Task: estimate the r²SCAN result for Mn3Pd3SiGe2 (P-62m) (remark: doubtful: the cell and its end members may not have kept one structure).
Answer: ΔH$_{mix}$ relative to MnPdGe (P$\bar{6}$2m) and MnPdSi (P$\bar{6}$2m) -19.85 meV/atom